crystal; symmetry; case; functional; result
Ga4TeSeS2; Pm; -; DFT-LDA; harmonic average of the effective mass of holes over crystal directions 0.367 m_0
In2AlP3; C2; Sn substitutional on In (SnIn) (site 2 of 3), 1/16 substitution; r²SCAN; "calculated max. energy gap near EF 1.680 eV; calculated energy gap between occupied and unoccupied states 0.000 eV"